Calculated properties

We ran RPBE//rev-vdW-DF2 on HCHO* → HCO* + H* on Ir(111) already carrying 7.8 × 10¹⁴ Cl adatoms/cm² (in-plane cell area 1.03 nm²) (remark: the layer rearranges into a higher form than its reference, and a lower one may exist; an adsorbed state may be short-lived; the search may have missed a lower arrangement of the layer; the reactant is unbound in this method, so this means little) and found that its energy barrier for the surface reaction from the adsorbed initial state is 0.43 eV.

When a surface Zr atom (bonded to 6 O, and to Cl of the adsorbate; 1.3 Å below the adsorbate-free surface's top heavy atom; one of 3 alike) beside reacted SiMe2Cl2 (split into C2H6ClSi (on O and Zr) and Cl (on Zr)) on ZrO2(-111) (monoclinic, clean surface) (coverage = 0.75/nm2) is calculated with r2SCAN ΔSCF on r2SCAN+rVV10 geometries (remark: its lab check passed, but had no case like this; other products may be lower; less sure for a transition metal in a compound), the Zr 3d5/2 binding energy shift relative to the substrate peak is 0.08 eV, the Zr 3d5/2 BE shift from the substrate line (initial-state part only) is 0.08 eV and the final-state relaxation term in BE(Zr 3d5/2) − BE(substrate Zr 3d5/2) is 0.00 eV.

When the reaction Ta(NtBu)(NEt2)3 → Ta(NtBu)(NEt2)2* + NEt2* (dissociative adsorption) on bare α-Al2O3(0001) (in-plane supercell area of 1.37 nm²) is calculated with HSE06-D3(BJ)//r2SCAN+rVV10 (remark: not checked against measurements), the reactant E_ad (negative for exothermic adsorption) is -4.53 eV, the reaction energy ΔE (separated reactants → product) is -3.98 eV and the energy of reaction from the separated reactants to the product, minimized over the sites tried is -4.97 eV.

We ran DFT-r2SCAN on Ca_i in amorphous Zr2Al2O7 (total charge +2, sample mean over the set of cells) (remark: a learned potential made the glass) and found that its Bader atomic charge of Ca at the migration starting point is 1.58 e, its total magnetization at the starting point of the migration path is 0.0 μB, its d_min(Ca–X), X = any atom, migration initial state is 2.20 Å and its lattice strain energy of the amorphous network before the migration jump is 2.75 eV.

When 3C-SiC (space group F-43m) doped with 3.0×10²¹ cm⁻³ In occupying 6.25% of the C sites (regularly spaced neutral dopants, constrained to the pristine r2SCAN cell, no SO coupling) is calculated with LAK on r2SCAN geometries (remark: not checked against measurements; the valence band edge is ill-defined), the theoretical centroid of the lowest minority-spin in-gap impurity band above the VBM is 1.39 eV, the theoretical bottom of the lowest minority-spin impurity band in the gap, above the valence band edge is 1.18 eV, the theoretical top of the lowest minority-spin impurity-derived gap band above E_v is 1.88 eV, the occupied fraction of the lowest minority-spin defect band inside the band gap is 99 %, the PDOS weight on In of the lowest minority-spin in-gap impurity state is 30 % and the projection of the lowest minority-spin in-gap impurity band onto the atoms adjacent to In is 28 %.

We ran r2SCAN with HSE06 band edges + a polaron self-interaction correction on Na at the Dy position in cubic Dy2O3 (8a site, 6-fold coordinated by O, average neighbour distance 2.28 Å, at the chemical potentials giving the lowest formation energy, μ_Na = -1.98 eV and μ_Dy = -7.83 eV referenced to the elements) (remark: the guest's 4f shell is frozen; not checked against measurements) and found that its energy of formation for net charge -1 with the electron chemical potential at the VBM is 4.53 eV.

When a Ga atom (bonded to 4 O at 1.80 to 1.86 Å) (the higher in coupling of 2 such) in a-InGaZnO (In:Ga:Zn = 1:3:2) (defect-free, melt-quenched sample 6) is calculated with HSE06 on r2SCAN geometries (remark: such values missed their lab check; a learned potential made the glass), the ⁷¹Ga quadrupolar coupling constant C_Q is 7.8 MHz.

When the aqueous cleavage of the Ge-H bond of Ge(SiH3)3-H (a cluster model of SiGe) by water (helped by NH3) (3 further explicit waters, etchant at 1 mol/L, direct path with no adduct) is calculated with ωB97M-V/SMD//B3LYP-D4 (remark: this method missed its lab check; the change with temperature is unreliable; ωB97M-V's barriers for Ge and SiGe are far above those from measured etch rates), the activation free energy at 80 °C (largest rise from the reactants or any earlier minimum) is 157.6 kJ/mol and the log10 of the pseudo-first-order Eyring rate constant per bond in s⁻¹ at 80 °C and 1 mol/L etchant is -10.4.

When an O atom (neighbours Ga at 1.88 Å (which has 3 O), Zn at 1.92 Å (4 O), In at 2.09 Å (5 O); 2.92 Å from the defect) at an O vacancy (charge 0; the missing O was bonded to 3 Ga and 1 Zn; nearest metals Ga at 1.4 Å, Ga at 1.8 Å, Ga at 2.4 Å, Zn at 2.5 Å and Ga at 3.7 Å) in a-InGaZnO (In:Ga:Zn = 1:4:1) is calculated with r2SCAN ΔSCF (remark: not checked against measurements; a learned potential made the glass), the O 1s XPS binding energy shift vs. the mean over O atoms in the defect-free film is -0.50 eV.

When a Cl atom (bonded to C of the surface) of reacted BCl3 (split into BCl2 (on C) and Cl (on C)) on clean diamond(100)-(2×1) surface with symmetric dimers (coverage = 0.99/nm2) is calculated with PBEsol ΔSCF on r2SCAN+rVV10 geometries (remark: its lab check passed, but had no case like this; other products may be lower), the BE(Cl 2p3/2) relative to E_vac of the surface prior to adsorption (single-line experimental calibration) is 205.15 eV.

When a surface Cu atom (bonded to 9 Cu, and to W of the adsorbate; 0.1 Å below the adsorbate-free surface's top heavy atom; one of 2 alike) beside the adsorbed product of the step W(CO)5* → W(CO)4* + CO* (earlier: W(CO)6 dissociates at its bond to CO) on clean Cu(111) surface (coverage = 1.14/nm2) is calculated with PBEsol ΔSCF on r2SCAN+rVV10 geometries (remark: its lab check passed, but had no case like this; the product may have lower forms), the BE(Cu 2p3/2) relative to the Fermi edge with single-line experimental calibration is 932.72 eV and the Cu 2p3/2 binding energy shift relative to the substrate peak is -0.09 eV.

We ran DFT-HSE06 on O_i near the a-HfO2/a-InGaZn4O7 interface (5.1 Å deep in a-InGaZn4O7 from interface 2, coordination 2 Ga + 2 Zn (q = 0), 2 Ga + 2 Zn (q = -2)) (remark: one site in one model; a metastable level; the defect moves or rebonds away from this site; this method missed its lab check; includes rebonding) and found that its E − E_V of amorphous InGaZn4O7 for the vertical -1 → -2 transition is 3.50 eV, its structural relaxation energy after vertical charging, q = -1 to q = -2 is 2.08 eV and its offset ΔQ of the potential energy minima in the configuration coordinate diagram, -1/-2 is 10.6 amu^½ Å.

When the third transition state in the aqueous cleavage of the Si-Si bond of Si(OH)3-Si(SiH3)3 (a cluster model of silicon) by water (3 further explicit waters, in pure water, associative path; at this point: 2 H transfers) is calculated with B3LYP-D4/C-PCM, the length of the Si–Si bond to the leaving group is 4.078 Å and the magnitude of the imaginary wavenumber is 1090 cm^-1.

We ran r2SCAN with half a core hole on an O atom (neighbours Zn at 1.91 Å (which has 4 O), Zn at 1.92 Å (4 O), Zn at 1.98 Å (4 O), Zn at 2.07 Å (4 O)) in a-InGaZnO (In:Ga:Zn = 2:1:3) (defect-free, melt-quenched sample 4, broadened by 1 eV, energy scale aligned to the experimental peak of ZnO) (remark: not checked against measurements; a learned potential made the glass) and found that its cross section at the 1st of 2 maxima in the O K-edge NEXAFS spectrum is 1.10 Mb and its O K-edge absorption cross section at the 2nd of 2 peaks is 0.70 Mb.

We ran DD-PBE0 on HSE06 geometries on W on Hf's site next to Y on Zr's site in HfZrO4 (Pc) (polar orthorhombic phase, Hf and Zr in alternate (001) planes, charge -1, spin 1, about C1 symmetry, nucleus: W with 7 O at 1.96 to 2.28 Å, part of the defect and with the most spin) (remark: transition-metal guests' couplings missed their lab check; much of the isotropic part may be the PAW potential's error; the PAW potential made test molecules' isotropic parts too large; the orbital term is left out, and may be large; the isotropic part lacks core polarization) and found that its isotropic hyperfine parameter a for ¹⁸³W is -192 MHz.

When a Zn atom (bonded to 4 O; to 5 O without the defect; 2.25 Å from the defect) at interstitial H (charge -1; as a hydroxyl; nearest metals Zn at 2.2 Å, Zn at 2.4 Å, In at 2.5 Å, Zn at 2.7 Å and In at 2.7 Å) in a-InGaZnO (In:Ga:Zn = 5:1:6) is calculated with DFT-r2SCAN (remark: not checked against measurements; a learned potential made the glass; it may ionize in a larger cell; metals trap two of the electrons, and in HSE06 such forms are almost never as stable as charge +1; without the cell's charged background, about 0.2 eV higher per unit of positive charge; with the core hole its sign may differ), the Zn 1s binding energy shift without final-state effects, relative to the Zn average in the defect-free film is 0.81 eV and the Zn 1s BE shift (initial state only, same atom, defective minus pristine) is 0.74 eV.